DFT results

Q: What does PBE+D3(BJ) give for the (010) surface of Ga5As3Sb2 (space group Cm) (4.2 Å film) (remark: doubtful: it includes the strain energy of another functional's geometry)?
A: The surface energy γ is 0.61 J/m^2.

Q: What does DFT (PBEsol) give for RuIrCo3(1 1 0) (space group I4mm) (d_slab = 5.5 Å) (remark: doubtful)?
A: The net spin moment is 0.91 μ_B/atom.

Task: estimate the r2SCAN meta-GGA result for D022 VNi3(1 0 0) (d_slab = 7.1 Å).
Answer: workfunction 4.80 eV

Task: estimate the MACE-MPA-0 (machine-learned potential) result for a two-dimensional crystal of ZrTiSn2S8.
Answer: formation energy from the elements -0.83 eV/atom

Task: estimate the DFT-LDA result for Ag substituting for Hg in Cs2HgS2 (space group P21/c) (1 in 6).
Answer: net spin magnetic moment per cell 0.998 Bohr magnetons and highest spin moment of any atom 0.317 Bohr magnetons

Task: estimate the DFT-LDA result for Ga substituting for Si in ScInSi2O7 (space group C2) (1 in 6).
Answer: net spin magnetic moment per cell 1 Bohr magnetons and highest spin moment of any atom 0.303 Bohr magnetons

Q: What does DFT-LDA give for YInN2(0 0 1) (space group I4_1/amd) (d_slab = 9.4 Å)?
A: The workfunction is 4.33 eV.

Task: estimate the HSE06@PBE result for As4P3Br3 (space group Cm).
Answer: theoretical minimum vertical band gap 0.904 eV

Task: estimate the DFT (PBEsol) result for Sc5In3N8 (space group Cmm2).
Answer: D_calc 6.031 g/cc, mean nearest-neighbour (NN) spacing 2.227 angstrom, a 6.444 angstrom, unit-cell edge length b 9.082 angstrom, c lattice constant 6.410 angstrom and average distance from In to its 6 nearest neighbors 2.312 angstrom

Q: What does HSE06 hybrid DFT give for Zn substituting for B in BN (space group F-43m) (1 in 27) (remark: doubtful)?
A: The net spin magnetic moment per cell is 0.250 Bohr magnetons and the highest spin moment of any atom is 0.027 Bohr magnetons.

Q: What does r2SCAN meta-GGA give for Bi substituting for Sn in delta-AuSn (space group P63/mmc) (1 in 16)?
A: The substitutional energy is 0.31 eV.

Q: What does DFT-LDA give for TiSi3C4 (space group P-43m) (remark: doubtful: it includes the strain energy of another functional's geometry)?
A: The alloy formation enthalpy from the F-43m parent compounds SiC and TiC is 128.6 meV atom⁻¹.

Q: What does DFT (PBE) give for GeSi2 (space group Cm)?
A: The a is 10.93 angstrom, the unit-cell edge length b is 3.927 angstrom and the c lattice constant is 13.01 angstrom.

Task: estimate the revPBE result for a neutral Ge vacancy defect (Vac_Ge) (site 2 of 4) in SnSi3Ge4 (space group R3m) (32-atom supercell) (remark: doubtful).
Answer: density of electronic states g(E) within roughly 0.4 eV on either side of the Fermi level 0.179 states/eV per atom

Q: What does DFT-LDA give for Pd2GeSi(0 0 1) (space group P2_1/m) (d_slab = 12.6 Å) (remark: doubtful: it includes the strain energy of another functional's geometry)?
A: The surface energy γ is 1.49 J/m^2.

Task: estimate the DFT (PBE) result for a neutral Mn vacancy defect (Vac_Mn) in half-Heusler AuMnSn (vs. pure elements, 24 atoms/cell).
Answer: E_f 0.42 eV

Q: What does PET-OMat-S (machine-learned potential) give for ZrTiSi2(1 0 0) (space group Pmn2_1) (d_slab = 3.7 Å)?
A: The surface energy γ is 1.85 J/m^2.

Task: estimate the DFT-LDA result for AlInO3 (space group R3c).
Answer: theoretical band gap 2.34 eV

Task: estimate the HSE06 hybrid DFT result for BiCuSeO(1 0 0) (space group P4/nmm) (d_slab = 7.8 Å).
Answer: ionization potential 4.77 eV

Q: What does DFT (PBEsol) give for Fe2SeTe(1 0 0) (space group Pmmn) (d_slab = 3.9 Å)?
A: The mean nearest-neighbour (NN) spacing is 2.381 angstrom, the separation of the film's two opposite outermost atomic planes is 2.862 angstrom and the shortest nearest-neighbor distance is 2.310 angstrom.

Q: What does rev-vdW-DF2 give for a two-dimensional crystal of rucklidgeite (PbBi2Te4) (space group R-3m) (1L)?
A: The electron affinity is 4.56 eV.

Task: estimate the DFT (PBEsol) result for ZnCd2Hg3S3Te3(0 1 0) (space group Cm) (d_slab = 13.0 Å).
Answer: surface energy γ 0.21 J/m^2

Task: estimate the revPBE result for a sheet of TaMoS4.
Answer: density of electronic states g(E) within roughly 0.4 eV on either side of the Fermi level 0.429 states/eV per atom

Q: What does rev-vdW-DF2 give for a two-dimensional crystal of Ge2NCl (space group Pmn2_1) (thickness of 2 layers)?
A: The ionization potential is 5.77 eV.